{"compound": "GeO2 on Ge(001)", "system": "Ge atom (bonded to 1 H at 1.66 Å and 3 Ge at 2.47 to 2.49 Å; bonded to the added H; 3.2 Å into the Ge from the interface) at interstitial H (charge +1; 4.1 Å into the Ge from the interface) in a stack", "method": "HSE", "remark": "one small model of the interface", "q_Ge (IAO, ground state) [e]": 0.18}